DFT results

* cubic yttria (space group Ia-3), H at an interstitial site neighboring a substitutional Al impurity at the Y site, charge +2, spin 1/2, on the Y site with 6 O at a mean 2.28 Å, about C1 symmetry, nucleus: Y with 6 O at 2.23 to 2.37 Å, 2.25 Å from the atom with the most spin: PBEsol on HSE06 geometries local spin population from Voronoi analysis -0.011 electrons
* HfSiO4 (space group I41/amd), N on O's site next to N on O's site, charge -1, spin 1/2, about C1 symmetry, nucleus: O with 1 Si at 1.63 Å and 2 Hf at 2.12 to 2.25 Å, 2.81 Å from the atom with the most spin: r2SCAN on HSE06 geometries (remark: this charge is never the stable one) local spin population from Voronoi analysis 0.017 electrons
* alpha-aluminum oxide, Cu at an interstitial site neighboring a substitutional Ca impurity at the Al site, charge -1, spin 1/2, about C3 symmetry, nucleus: O with 4 Al at 1.80 to 2.00 Å, 4.42 Å from the atom with the most spin, mean of 3 alike: r2SCAN on HSE06 geometries (remark: this charge is never the stable one) local spin population from Voronoi analysis 0.005 electrons
* β-Si3N4 (space group P63/m), B on Si's site next to Hf on Si's site, charge 0, spin 1/2, about Cs symmetry, nucleus: Si with 4 N at 1.73 to 1.76 Å, 3.2 Å from the atom with the most spin, mean of 2 alike: HSE06 local spin population from Voronoi analysis 0.000 electrons, s-projected spin magnetization within the atom's PAW sphere -0.001 electrons, p contribution to the site's PAW-sphere spin magnetisation -0.001 electrons, d-projected spin magnetization within the atom's PAW sphere 0.001 electrons
* diamond-cubic Ge (space group Fd-3m), vanadium (V, which isn't a vacancy) on Ge's site, at the measured lattice, charge -1, spin 1, about Td symmetry, nucleus: Ge with 4 Ge at 2.44 to 2.45 Å, 6.19 Å from the atom with the most spin, mean of 12 alike: DD-PBE0 on HSE06 geometries local spin population from Voronoi analysis -0.003 electrons
* monoclinic zirconium dioxide (space group P2_1/c), F at an interstitial site neighboring a substitutional F impurity at the O site, charge -1, spin 1/2, on the O site with 3 Zr at a mean 2.09 Å, about C1 symmetry, nucleus: F with 3 Zr at 2.24 to 2.52 Å, 1 F at 2.27 Å and 4 O at 2.36 to 2.54 Å, part of the defect, 2.52 Å from the atom with the most spin: HSE06 local spin population from Voronoi analysis 0.018 electrons, p contribution to the site's PAW-sphere spin magnetisation 0.002 electrons
* 4H-SiC (space group P63mc), Cl on C's site next to P on Si's site, 4H polytype, charge +1, spin 1/2, on the hexagonal site of C and the hexagonal site of Si, about Cs symmetry, nucleus: C with 4 Si at 1.83 to 1.90 Å, 1.83 Å from the atom with the most spin: r2SCAN on HSE06 geometries local spin population from Voronoi analysis 0.026 electrons
* wurtzite GaN (space group P63mc), Mn on Ga's site next to a vacancy of N, charge -1, spin 2, about C1 symmetry, nucleus: Ga with 3 N at 1.96 to 2.00 Å, 2.82 Å from the atom with the most spin: PBEsol on HSE06 geometries (remark: may be spin-contaminated) local spin population from Voronoi analysis -0.008 electrons
* indium phosphide, substitutional Ge impurity at the P site, charge 0, spin 1/2, about C1 symmetry, nucleus: In with 3 P at 2.56 to 2.57 Å and 1 Ge at 2.57 Å, 2.57 Å from the atom with the most spin: r2SCAN on HSE06 geometries (remark: sensitive to the k-mesh) local spin population from Voronoi analysis -0.002 electrons
* aluminum nitride, substitutional Os impurity at the Al site, charge +3, spin 1, about C3v symmetry, nucleus: Os with 4 N at 1.86 to 1.90 Å, part of the defect and with the most spin: DD-PBE0 on HSE06 geometries local spin population from Voronoi analysis 1.160 electrons
* monoclinic hafnia (space group P2_1/c), substitutional Y impurity at the Hf site neighboring a substitutional La impurity at the Hf site, charge -1, spin 1/2, about C1 symmetry, nucleus: Hf with 7 O at 2.04 to 2.22 Å, 3.0 Å from the atom with the most spin: PBEsol on HSE06 geometries (remark: this charge is never the stable one) local spin population from Voronoi analysis -0.004 electrons
* HZO (space group Pc), substitutional Y impurity at the Zr site neighboring a substitutional C impurity at the O site, polar orthorhombic phase, Hf and Zr in alternate (001) planes, charge +2, spin 1/2, on the O site with 2 Hf and 2 Zr at a mean 2.19 Å, about C1 symmetry, nucleus: Hf with 7 O at 2.03 to 2.27 Å, 3.23 Å from the atom with the most spin: PBEsol on HSE06 geometries local spin population from Voronoi analysis 0.014 electrons
* cassiterite (tin dioxide), substitutional Sb impurity at the Sn site neighboring a substitutional Al impurity at the Sn site, charge +1, spin 1/2, about C1 symmetry, nucleus: Sn with 6 O at 2.03 to 2.22 Å, 2.22 Å from the atom with the most spin, the higher in isotropic coupling's size of 2 such: HSE06 local spin population from Voronoi analysis -0.006 electrons, s-projected spin magnetization within the atom's PAW sphere -0.003 electrons, p contribution to the site's PAW-sphere spin magnetisation -0.006 electrons, d-projected spin magnetization within the atom's PAW sphere -0.002 electrons, atomic f spin population ρ_f (PAW sphere) 0.001 electrons
* silicon, Na at an interstitial site neighboring a substitutional Zn dopant, charge 0, spin 1/2, about Cs symmetry, nucleus: Si with 4 Si at 2.35 to 2.36 Å, 6.05 Å from the atom with the most spin, mean of 2 alike: DD-PBE0 on HSE06 geometries (remark: probably depends on the cell's size) local spin population from Voronoi analysis 0.024 electrons
* zinc-blende GaP (space group F-43m), N on P's site next to S on P's site, charge 0, spin 1/2, about Cs symmetry, nucleus: Ga with 1 N at 2.03 Å and 3 P at 2.39 to 2.42 Å, 3.28 Å from the atom with the most spin, mean of 2 alike: HSE06 (remark: this charge is never the stable one) local spin population from Voronoi analysis 0.037 electrons, s-projected spin magnetization within the atom's PAW sphere 0.006 electrons, p contribution to the site's PAW-sphere spin magnetisation 0.011 electrons, d-projected spin magnetization within the atom's PAW sphere 0.003 electrons
* IGZO (space group P2/m), substitutional vanadium impurity at the Ga site, Ga and Zn ordered in rows, charge 0, spin 1, about Cs symmetry, nucleus: V with 5 O at 1.89 to 2.14 Å, part of the defect and with the most spin: HSE06 local spin population from Voronoi analysis 1.855 electrons, s-projected spin magnetization within the atom's PAW sphere 0.012 electrons, p contribution to the site's PAW-sphere spin magnetisation 0.011 electrons, d-projected spin magnetization within the atom's PAW sphere 1.822 electrons